DFT (LDA) predicts that ScAlAs<sub>2</sub> in No. 123 has a formation energy of -0.81 eV per atom.
SevenNet-l3i5 (machine-learned potential) gives Cu6RuPdN2 in P4/mmm a formation energy of 0.33 eV per atom.
MACE-MPA-0 (machine-learned potential) gives In2GaAlAs4 in P3m1 a formation energy of -0.31 eV per atom.
MACE-MPA-0 (machine-learned potential) gives InB3P2Sb2 in Pm a formation energy of 0.15 eV per atom.
DFT-PBEsol predicts that Nb<sub>3</sub>AsP<sub>2</sub> in No. 8 (ordered Cm structure with 42% unlike-atom pairs) has a formation energy of -0.99 eV per atom.
PET-OMat-S (machine-learned potential) gives ordered Nb<sub>0.5</sub>Ta<sub>0.5</sub>N in No. 187 a formation energy of -1.17 eV per atom.
PET-OMat-S (machine-learned potential) predicts that Pt<sub>4</sub>Ni<sub>4</sub>Ge<sub>3</sub>Si<sub>5</sub> in No. 6 has a formation energy of -0.50 eV per atom.
DFT (LDA) predicts that ZrTiSiGe in No. 6 has a formation energy of -0.84 eV per atom.
DFT-PBE predicts that V<sub>3</sub>Pd<sub>6</sub>Ni<sub>6</sub>Al in No. 187 has a formation energy of -0.25 eV per atom.
DFT-PBEsol predicts that W<sub>2</sub>GeSiO<sub>8</sub> in No. 44 (remark: doubtful: it includes the strain energy of another functional's geometry) has a formation energy of -1.93 eV per atom.
DFT (LDA) predicts that TiPtSSe<sub>3</sub> in No. 156 (remark: doubtful: it includes the strain energy of another functional's geometry) has a formation energy of -0.81 eV per atom.
DFT-r2SCAN gives ordered GaSb<sub>0.75</sub>P<sub>0.25</sub> in No. 215 (remark: doubtful: it includes the strain energy of another functional's geometry) a formation energy of -0.25 eV per atom.
WC gives CuPt-ordered GaP<sub>0.5</sub>As<sub>0.5</sub> in No. 160 a formation energy of -0.35 eV per atom.
DFT-PBEsol gives L12 Ni3Ge in Pm-3m a formation energy of -0.35 eV per atom. Experiment gives Ni3Ge (Pm-3m) a formation enthalpy of -117 kJ/mol.
MACE-MPA-0 (machine-learned potential) gives Sr<sub>2</sub>ZrNbO<sub>6</sub> in No. 123 (starting from the P4/mmm structure) a formation energy of -3.11 eV per atom.
SevenNet-l3i5 (machine-learned potential) predicts that β-NiZn in No. 221 has a formation energy of -0.26 eV per atom.